tetragonal Ba$_2$ZrTiO$_6$ in P4/mmm, tetragonal
functional: DFT (PBE)
remark: doubtful
electron effective mass m*: 0.71 m_e

rutile (TiO$_2$), +2.25% shear deformation between [100] and [001]
functional: DFT (PBEsol)
remark: doubtful
electron effective mass m*: 0.82 m_e
measured: unstrained TiO2 (anatase, I41/amd): electron mass 1 m_e (smallest effective mass, slightly oxygen-deficient)

CSiO4 in C2221
functional: DFT-LDA
electron effective mass m*: 1.08 m_e

rhombohedral Ge$_5$Si$_9$ in R3m, rhombohedral, [0001] axis strained uniaxially by -1.5%
functional: DFT-LDA
electron effective mass m*: 0.27 m_e

orthorhombic ordered Sn$_{0.25}$Si$_{0.75}$O$_2$ in Immm, orthorhombic
functional: WC
electron effective mass m*: 0.35 m_e

LuTaO4 in P-4m2
functional: LDA (VWN)
remark: doubtful
electron effective mass m*: 0.63 m_e

tetragonal GeScSbS$_4$ in I-4m2, tetragonal
functional: DFT (PBE)
remark: doubtful: the gap is so narrow that the bands may be inverted
electron effective mass m*: 0.67 m_e

monoclinic SiWO$_5$ in Pm, monoclinic
functional: DFT (PBE)
electron effective mass m*: 2.42 m_e

GaAl2As3 in P3m1
functional: DFT (PBE)
electron effective mass m*: 0.08 m_e

chalcopyrite MgSiN$_2$ in I-42d, tetragonal, +1% axial strain along [001] at fixed cross-section
functional: revPBE
remark: doubtful: the differences between the cells may be largely numerical noise or rounding
electron effective mass m*: 0.42 m_e

α-Si$_3$N$_4$, -0.5% isotropic strain within the (0001) plane
functional: DFT (PBEsol)
electron effective mass m*: 0.69 m_e
measured: Si3N4 (amorphous): electron mass 0.5 m_e (film, approximate value)

Ga5AlN6 in R3, -0.8% uniaxial strain along [0001]
functional: DFT (PBE)
electron effective mass m*: 0.19 m_e

SrPbTiSnO6 in Pmm2, -3% biaxial strain in the (001) plane
functional: DFT-LDA
remark: doubtful
electron effective mass m*: 2.30 m_e

cubic ordered NaBr$_{0.75}$Cl$_{0.25}$ in Pm-3m, cubic, at 1.5 GPa
functional: rev-vdW-DF2
electron effective mass m*: 0.32 m_e

orthorhombic RbO in Immm, orthorhombic
functional: optB86b-vdW
electron effective mass m*: 0.68 m_e

SnLaSbTe4, sheet
functional: DFT (PBEsol)
electron effective mass m*: 0.31 m_e